First-principles data

Crystal & Theory & Remark & Valence offset (film less substrate) [eV] & Conduction offset (film less substrate) [eV] \\
\hline
film of tetragonal PbClF(001) on tetragonal ZnF$_{2}$(110) & r2SCAN+rVV10 with HSE06 band edges & - & 1.59 & -0.281 \\
film of cubic ScNiSb(100) on tetragonal SnO(001) & r2SCAN+rVV10 with HSE06 band edges & - & 0.443 & 0.561 \\
Fd-3m MgAl2O4(110) on Fm-3m MgSe(100) & r2SCAN+rVV10 with HSE06 band edges & - & -2.98 & 1.76 \\
Fm-3m Xe(100) on Immm CsS(011) & r2SCAN+rVV10 with HSE06 band edges & - & -4.51 & -0.245 \\
film of orthorhombic Rb$_{2}$Se$_{3}$(110) on cubic Si(111) & r2SCAN+rVV10 with HSE06 band edges & - & -0.776 & -0.348 \\
film of trigonal Rb$_{2}$PtC$_{2}$(10-10) on pyrochlore La$_{2}$Zr$_{2}$O$_{7}$(110) & r2SCAN+rVV10 with HSE06 band edges & - & 3.51 & -0.546 \\
film of zinc-blende ZnTe(110) on rhombohedral Al$_{2}$O$_{3}$(0001) & r2SCAN+rVV10 with HSE06 band edges & - & 2.62 & -3.54 \\
F-43m AlSb(110) on Fd-3m Si(110) & r2SCAN+rVV10 with HSE06 band edges & - & -0.270 & 0.168 \\
tetragonal K2PtCl4(111) covered by monoclinic HfO2(10-1) & r2SCAN+rVV10 with HSE06 band edges & - & -0.203 & 2.39 \\
film of orthorhombic Zn$_{2}$SnO$_{4}$(100) [spinel (110)] on cubic GaN(110) & r2SCAN+rVV10 with HSE06 band edges & - & -0.356 & -0.544 \\
film of tetragonal CuAlSe$_{2}$(101) on orthorhombic Sr$_{3}$As$_{4}$(110) & r2SCAN+rVV10 with HSE06 band edges & - & -0.785 & 0.394 \\
film of SiC(110) [F-43m] on rhombohedral BaTiF$_{6}$(11-20) & r2SCAN+rVV10 with HSE06 band edges & - & 5.72 & 1.31 \\
film of rhombohedral SrCN$_{2}$(01-12) on tetragonal CuGaSe$_{2}$(110) & r2SCAN+rVV10 with HSE06 band edges & - & -2.08 & 0.966 \\
film of tetragonal Na$_{2}$HgO$_{2}$(110) on cubic GaAs(110) & r2SCAN+rVV10 with HSE06 band edges & - & -2.78 & -1.30 \\
film of cubic MgRh$_{2}$O$_{4}$(100) on tetragonal GeO$_{2}$(110) & r2SCAN+rVV10 with HSE06 band edges & - & 1.58 & 0.943 \\
Pnma LaAsTe(100) on P63mc ZnO(10-10) & r2SCAN+rVV10 with HSE06 band edges & - & 2.46 & 0.395 \\
film of rhombohedral NaYS$_{2}$(0001) on cubic GaAs(111)B, coincidence cell 2 & r2SCAN+rVV10 with HSE06 band edges & - & -1.78 & 0.0999 \\
film of hexagonal ZnO(0001)A on orthorhombic antiperovskite Ca$_{3}$AsN(110) & r2SCAN+rVV10 with HSE06 band edges & - & -1.91 & -1.02 \\
film of cubic BaZrO$_{3}$(110) on cubic InP(110) & r2SCAN+rVV10 with HSE06 band edges & - & -2.57 & 0.730 \\
film of zircon-type HfSiO$_{4}$(100) on TiO$_{2}$(110) [P4$_{2}$/mnm] & r2SCAN+rVV10 with HSE06 band edges & - & -1.63 & 2.29 \\
film of orthorhombic Ca$_{3}$SiO(110) on TiO$_{2}$(110) [P4$_{2}$/mnm] & r2SCAN+rVV10 with HSE06 band edges & - & 3.33 & 0.510 \\
film of tetragonal Cu$_{2}$ZnSiTe$_{4}$(103) on monoclinic Al$_{2}$O$_{3}$(100) & r2SCAN+rVV10 with HSE06 band edges & - & 3.34 & -2.42 \\
R-3m RbLaS2(0001) on F-43m InP(111)A, fit 3 & r2SCAN+rVV10 with HSE06 band edges & - & 0.789 & 2.83 \\
R-3c TeO3(01-12) on Fm-3m HfO2(110), fit 2 & r2SCAN+rVV10 with HSE06 band edges & - & -2.03 & -4.32 \\
film of cubic CuCl(110) on hexagonal ZnO(11-20) & r2SCAN+rVV10 with HSE06 band edges & - & 1.62 & 1.46 \\
F-43m AlAs(110) on Pa-3 MgTe2(110) & r2SCAN+rVV10 with HSE06 band edges & - & -0.209 & 0.0285 \\
film of rhombohedral KTbS$_{2}$(0001) on trigonal HfS$_{2}$(0001), coincidence cell 2 & r2SCAN+rVV10 with HSE06 band edges & 4f levels left out & 1.26 & 2.56 \\
film of hexagonal InGaO$_{3}$(11-20) on tetragonal AlInAs$_{2}$(100) [zincblende (110)] & r2SCAN+rVV10 with HSE06 band edges & - & -2.68 & -0.782 \\
film of tetragonal Ba$_{3}$SiO$_{5}$(001) on cubic SrO(100) & r2SCAN+rVV10 with HSE06 band edges & - & 1.32 & 1.49 \\
Cmme Pb2OClF(001) on P-3m1 BaMg2P2(10-11) & r2SCAN+rVV10 with HSE06 band edges & - & -2.54 & -0.956 \\
film of cubic BAs(110) on rhombohedral B(01-12) & r2SCAN+rVV10 with HSE06 band edges & - & -0.0435 & -0.342 \\
film of rhombohedral TlErS$_{2}$(0001) on trigonal Ge$_{2}$As$_{2}$Te$_{5}$(0001) & r2SCAN+rVV10 with HSE06 band edges & 4f levels left out & 0.260 & 1.62 \\